{"compound": "second intermediate formed during Si–N scission of Si(NHSiH3)2(OH)-NHSiH3 (Si3N4 cluster model) by aqueous H3PO4", "system": "3 further explicit waters, etchant at 1 mol/L, associative path; at this point: adduct", "method": "ωB97M-V/SMD//B3LYP-D4", "WBI of the Si–N bond to the leaving group": 0.45, "IAO partial charge of the central Si [e]": 1.78, "charge of the departing N atom in the intrinsic atomic orbital basis [e]": -0.94}